First-principles data

PBEsol ΔSCF on r2SCAN geometries predicts that Sc at the Hf position neighboring Sc at the Hf position (ScHf–ScHf) in ordered Hf0.5Zr0.5O2 (space group Pc) (polar orthorhombic phase, Hf and Zr in alternate (001) planes, charge 0, atom: Sc with 7 O at 2.10 to 2.37 Å, part of the defect) (remark: such values missed their lab check, which had only other elements) has a Sc 2p XPS chemical shift vs. Sc on the Hf site (q = -1) of 0.19 eV.